| formula | case | functional | remark | result |
|---|---|---|---|---|
| otherwise unpassivated Si(001)-(2×1) | reaction SiH2CH3* → SiH2* + CH3* (decomposition of an adsorbed fragment; the group's CH3 moves to a surface Si atom that is bonded to its site, and its Si atom bonds to a surface Si atom that is bonded to its site) at neighbouring atoms of two dimers in one row (Si-SiH2CH3 and Si-H), 2.36 nm² cell | r2SCAN+rVV10 | a bare dimer is flat rather than buckled in some state | bond distance of the new C-Si bond in the product state 1.89 Å; Si-Si bond length of the newly formed bond in the product 2.35 Å |
| 4H-SiC (0001) surface with the remaining sites H-covered | reaction C2H4(g) → C2H4* (addition to dangling bonds; one C atom bonds to the bare site) at a bare Si atom, a neighbouring Si bears H, 0.98 nm² cell | r2SCAN+rVV10 | - | bond distance of the new C-Si bond in the product state 1.92 Å |
| SiO2(101) (α-cristobalite) with 4.9 F nm⁻² | ligand transfer F* + Al(CH3)3 → CH3* + AlF(CH3)2, which hands CH3 to a top Si atom (originally bonded to 3 O and 1 F), 1.63 nm² cell | r2SCAN+rVV10 | - | C-Si distance of the newly formed bond in the product 1.83 Å |